According to hybrid DFT (HSE06), a C_{i} center in gallium phosphide (charge +1, 1 unpaired electron) (remark: from a small supercell, whose images affect the defect strongly) has an interatomic separation r(C-P) for the 2 P atoms closest to C of 1.77 angstrom, a force constant k of the C–P stretch (2 nearest P atoms) of 15.9 eV/Å², a nearest-neighbor C–Ga distance of 1.90 angstrom and a C–Ga stretching force constant for the nearest Ga atom of 16.1 eV/Å².